r²SCAN gives the (010) surface plane of strontium magnesium silicide Sr11Mg2Si10 (space group C2/m) (Sr11Mg2Si10-terminated, with Sr11Mg2Si10 beneath) a work function of 3.17 eV.
r²SCAN gives the (110) surface plane of iron oxide Fe3O4 (space group Imma) (terminated by half a plane of Fe, with Fe2O4 beneath) a work function of 4.00 eV. Experiment gives Fe3O4 (magnetite, Fd-3m) a work function of 5.2 eV (approximate value).
r²SCAN predicts that the (101) surface plane of zirconium tantalum carbide ZrTa3C4 (space group I4/mmm) (ZrC-terminated, with TaC beneath) has a work function of 2.61 eV.
r²SCAN gives the (010) surface plane of calcium iridium oxide CaIr2O6 (space group Pnma) (O-terminated, with O and 2 Ir beneath) a work function of 5.34 eV.
r2SCAN+rVV10 predicts that the (001) surface plane of lanthanum ytterbium selenide LaYbSe3 (space group Cmcm) (Se-terminated, with Yb beneath) has a work function of 5.59 eV.
r²SCAN predicts that the Y2ScIrGa3Ge2 (010) surface (space group Amm2) (Y-terminated, with Ge beneath) has a work function of 3.15 eV.
r²SCAN gives the intermetallic Sc3Ni2RhSn3 (10-10) surface (space group P-62m) (Sn-terminated, with Ni beneath) a work function of 4.51 eV.
r²SCAN gives the (001) surface plane of magnesium cobalt boride MgCo2B2 (space group I4/mmm) (terminated by half a plane of Mg, with B beneath) a work function of 2.42 eV.
r²SCAN gives the intermetallic Mg4Rh3Cu (001) surface (space group I4/mmm) (RhCu-terminated, with 2 Mg beneath) a work function of 4.06 eV.
r²SCAN predicts that the (101) surface plane of lanthanum palladium platinum boride La2Pd4Pt2B (space group I4/mmm) (LaPd2Pt-terminated, with B beneath) has a work function of 3.89 eV.
r²SCAN predicts that the (110) surface plane of hafnium aluminum silicide Hf2AlSi2 (space group Immm) (Al-terminated, with Si beneath) has a work function of 4.28 eV.
r²SCAN gives the (001) surface of ThCr2Si2-type SrCo2Si2 (space group I4/mmm) (ending in Sr over Si) a work function of 2.67 eV.
r²SCAN gives the (100) surface of Ti2Si (space group I4/mcm) (ending in Ti over Si) a work function of 2.94 eV.
r²SCAN gives the (110) surface of Ca4Fe9O17 (space group C2) (ending in 2 O over Fe, FeO3, Ca, 2 Fe and O) a work function of 4.62 eV.
r2SCAN+rVV10 gives the (110) surface of Cu2ZnGaTe4 (space group I-42m) (ending in Cu2Te2 over ZnGaTe2) a work function of 5.33 eV.
r²SCAN predicts that the (001) surface plane of titanium platinum aluminum antimonide Ti2Pt2AlSb (space group I-42d) (terminated by 2 Pt, with Ti2AlSb beneath) has a work function of 4.40 eV.
r²SCAN predicts that the intermetallic YNi4Al8 (101) surface (space group I4/mmm) (Al-terminated, with Ni2Al2 beneath) has a work function of 4.43 eV.
r²SCAN gives the (101) surface plane of ruthenium aluminum germanide Ru5Al4Ge (space group P4/mmm) (RuAl-terminated, with RuAl and RuGe beneath) a work function of 4.00 eV.
r²SCAN predicts that the RhAsS (001) surface (space group Pca21) (As-terminated, with Rh beneath) has a work function of 5.13 eV.
r²SCAN gives the ordered Zr0.25Ti0.75Sb (11-20) surface (space group R3) (terminated by half a plane of Sb, with Sb and ZrSb beneath) a work function of 4.50 eV.
r²SCAN predicts that the hexagonal WSi2 (0001) surface (WSi2-terminated, with WSi2 beneath) has a work function of 4.16 eV. When WSi2 (I4/mmm) is measured, the work function is 4.62 eV.
r²SCAN gives the (0001) surface plane of gallium hafnium nitride Ga2Hf5N3 (space group R-3m) (Hf-terminated, with N and Hf beneath) a work function of 4.67 eV.
r²SCAN predicts that the intermetallic Ca4Pt3Au (101) surface (space group P4/mmm) (PtAu-terminated, with 2 Ca beneath) has a work function of 4.16 eV.
r²SCAN gives the (110) surface of Ca6InO8 (space group Fm-3m) (ending in 2 O over 4 Ca) a work function of 3.92 eV.